First-principles data

| formula | case | method | remark | axial hyperfine parameter b of ⁹¹Zr (defined by A∥ = a + 2b) [MHz] |
|---|---|---|---|---|
| monoclinic zirconia | chlorine–nitrogen defect pair (Cl_O–N_O), charge +3, spin 1/2, on the O site with 3 Zr at a mean 2.09 Å and the O site with 3 Zr at a mean 2.09 Å, about C1 symmetry, nucleus: Zr with 7 O at 2.07 to 2.29 Å, 3.02 Å from the atom with the most spin | PBEsol on HSE06 geometries | the isotropic part lacks core polarization | -2.21 |